fluorite-type PtAl2
functional: rMS-RPBEl
remark: doubtful
density of states within about 0.4 eV of the Fermi level: 0.342 states/eV per atom

Cu2HgSiS4 (Pc), +1.5% shear strain between [001] and [010]
functional: r²SCAN
energy relative to the unstrained cell: 0.370 meV/atom
shear stress: 0.411 GPa

rhombohedral Sr2OS (R-3m, rhombohedral)
functional: HSE
computed smallest direct gap: 3.966 eV

tetragonal Sc3RhZn2 (P4/mmm, tetragonal)
functional: GGA-PBEsol
bulk modulus: 100 GPa